First-principles data

Boltzmann equation in r2SCAN+U run on CuCr2O4 in I41/amd (remark: without scattering by spins) finished: ratio of maximum to minimum directional lattice thermal conductivity at room temperature from the Boltzmann transport equation with r2SCAN+U = 1.14, lattice thermal conductivity along the least conductive direction at room temperature (BTE, r2SCAN+U) = 6.13 W m-1 K-1, mean phonon thermal conductivity κ_ph at room temperature calculated using r2SCAN with a Hubbard U correction = 6.72 W m-1 K-1